DFT results

## CrTiSiC3 in P3m1, trigonal
RPA@PBEsol results
remark: doubtful: it includes the strain energy of another functional's geometry
formation energy from the elements: 0.13 eV per atom

## Al2SnSe in I-42d, tetragonal
SevenNet-0 (machine-learned potential) results
formation energy from the elements: -0.25 eV per atom

## WSBr2I2 in P1, triclinic
DFT (LDA) results
remark: doubtful: it includes the strain energy of another functional's geometry
formation energy from the elements: -0.61 eV per atom

## Cd4Hg2SeTe5 in Cm
PET-OMat-S (machine-learned potential) results
formation energy from the elements: -0.37 eV per atom

## RbLiTeBr4Cl2 in C2, monoclinic
DFT-r2SCAN results
formation energy from the elements: -1.26 eV per atom

## HfTi5C4 in P3m1, trigonal
DFT (LDA) results
remark: doubtful: it includes the strain energy of another functional's geometry
formation energy from the elements: -0.74 eV per atom

## CoAu4Ni2Cu in P4mm, tetragonal
DFT-HSE06 results
remark: doubtful: the cell isn't fully relaxed
formation energy from the elements: 0.00 eV per atom

## V3Al in P4/mmm, tetragonal
DFT-PBEsol results
formation energy from the elements: -0.11 eV per atom

## rock-salt HfN
vdW-DF results
formation energy from the elements: -1.90 eV per atom
observed: formation enthalpy -368.84 kJ/mol, or -1.9114 eV/atom (298 K)

## Pt3AgCd2 in P4/mmm, tetragonal
DFT-r2SCAN results
formation energy from the elements: -0.24 eV per atom

## InGa3As2P2 in Pmm2, orthorhombic
PET-OMat-S (machine-learned potential) results
formation energy from the elements: -0.32 eV per atom

## ZnCu7 in Fm-3m, cubic
DFT-HSE06 results
remark: doubtful: it includes the strain energy of another functional's geometry
formation energy from the elements: -0.03 eV per atom